First-principles data

Compound  Space group  Case  Functional  Remark  Result  experiment
Ge2MoTi  P-6m2  -  rSCAN  -  density of states within about 0.2 eV of the Fermi level 0.571 states/eV per atom; mean Fermi velocity 3.776 10⁵ m/s  -
AlInN8Sc6  C2/m  -  DFT (LDA)  -  mean electron effective mass 0.26 m_e  -
Co3LiO6  C2/m  (001) in-plane biaxial strain of -2%  DFT-PBEsol  -  largest spin moment on one atom 0.539 μB; energy relative to the unstrained cell 10.80 meV/atom; mean in-plane stress, positive in tension -8.695 GPa  -
HfO9Pb3Ti2  Cmmm  at p = 2 GPa  DFT (LDA)  -  hole mass (harmonic mean over directions) 0.428 m_e  -
vacancy-ordered double perovskite cesium tin(IV) chloride  -  -  DFT (LDA)  -  calculated band gap 2.22 eV  band gap = 3.9 eV (vacancy-ordered double perovskite)
Ba2CoNbO6  P4/mmm  -  DFT (LDA)  -  density of states within about 0.2 eV of the Fermi level 0.293 states/eV per atom; largest spin moment on one atom 2.343 μB  -
Zn3InAlO6  R3m  -  LAK  -  calculated smallest direct gap 1.967 eV  -
PbSeSnTe  P4/mmm  +2% strain applied along the [110] axis  PET-MAD-S 1.6 (machine-learned potential)  -  volume 31.9 Å³/atom  -
CrMo2N4V  P-6m2  -  MACE-MPA-0 (machine-learned potential)  -  elastic constant C44 166.8 GPa; Poisson's ratio (Hill average) 0.293; longitudinal speed of sound in a polycrystal 8.939 km/s; transverse speed of sound in a polycrystal 4.838 km/s; elastic Debye temperature 764.4 K  -
N-phase sodium niobate  -  -0.75% strain applied along the [0001] axis  DFT-PBE  doubtful  mean electron effective mass 1.00 m_e  -
Cd2Ge  Fm-3m  -  DFT-PBEsol  without LO-TO splitting  highest zone-center phonon frequency 128 cm-1  -
NbSi6Ta2  C222  -  DFT-PBE  doubtful: the average over energy may be far from the value at the Fermi level itself, and can even change the other way  density of states within about 0.2 eV of the Fermi level 0.372 states/eV per atom  -